First-principles data

| Crystal | Space group | System | Theory | Remark | Result |
|---|---|---|---|---|---|
| wurtzite AlN | P63mc | Mg on Al's site next to a vacancy of N, charge +1, spin 1/2, about Cs symmetry, nucleus: N with 4 Al at 1.85 to 1.91 Å, 1.85 Å from the atom with the most spin, mean of 2 alike | PBEsol on HSE06 geometries | - | ¹⁴N isotropic hyperfine coupling constant 5.00 MHz; ¹⁴N anisotropic hyperfine constant b (A∥ = a + 2b) 1.65 MHz; e²Qq/h (¹⁴N) 0.44 MHz; local spin population from Voronoi analysis 0.032 electrons |
| h-BN | P63/mmc | C on B's site next to C on N's site, at the measured lattice, charge +1, spin 1/2, about C2v symmetry, nucleus: N with 3 B at 1.43 to 1.46 Å, 4.28 Å from the atom with the most spin | HSE06 | - | ¹⁴N isotropic hyperfine coupling constant 1.19 MHz; ¹⁴N anisotropic hyperfine constant b (A∥ = a + 2b) 1.38 MHz; e²Qq/h (¹⁴N) 0.21 MHz; η_EFG 0.28; local spin population from Voronoi analysis 0.026 electrons; spin-up minus spin-down s occupation in the atom's PAW sphere 0.001 electrons |
| wurtzite gallium nitride | #186 | Ga self-interstitial adjacent to B incorporated on the Ga sublattice, charge 0, spin 1/2, about Cs symmetry, nucleus: N with 4 Ga at 1.94 to 1.95 Å, 3.74 Å from the atom with the most spin, mean of 2 alike | HSE06 | - | ¹⁴N isotropic hyperfine coupling constant 9.52 MHz; ¹⁴N anisotropic hyperfine constant b (A∥ = a + 2b) 1.35 MHz; e²Qq/h (¹⁴N) 0.47 MHz; η_EFG 0.72; local spin population from Voronoi analysis 0.027 electrons; spin-up minus spin-down s occupation in the atom's PAW sphere 0.003 electrons |
| β-silicon nitride | #176 | Rh in an interstitial position, charge +1, spin 1, about S6 symmetry, nucleus: N with 3 Si at 1.76 Å and 1 Rh at 2.46 Å, 2.46 Å from the atom with the most spin, mean of 6 alike | r2SCAN on HSE06 geometries | in a test radical the isotropic part was over 25% off the all-electron value | ¹⁴N isotropic hyperfine coupling constant 7.95 MHz; ¹⁴N anisotropic hyperfine constant b (A∥ = a + 2b) 1.99 MHz |